hexagonal La1 Mn1 O3 [P63/mmc, hexagonal] by r²SCAN+U => magnitude of the Mn quadrupole coupling constant 57.5 MHz, maximum manganese nuclear quadrupole resonance (NQR) frequency 17.2 MHz
tetragonal Mn1 Pd14 Sc1 [P4/mmm, tetragonal] by DFT (r2SCAN) => magnitude of the Mn quadrupole coupling constant 0.775 MHz, maximum manganese nuclear quadrupole resonance (NQR) frequency 0.233 MHz
orthorhombic Ca2 Hf1 O4 [Pbca, orthorhombic] by DFT (r2SCAN) => magnitude of the Hf quadrupole coupling constant 1107 MHz, maximum hafnium nuclear quadrupole resonance (NQR) frequency 233 MHz
rhombohedral Ba1 Ni2 Rh1 [R-3m, rhombohedral] by DFT (r2SCAN) => magnitude of the Ni quadrupole coupling constant 3.58 MHz, maximum nickel nuclear quadrupole resonance (NQR) frequency 1.79 MHz, main component Vzz of the EFG tensor at Rh -2.23 ×10²¹ V/m², EFG asymmetry parameter η at the Rh site 0.00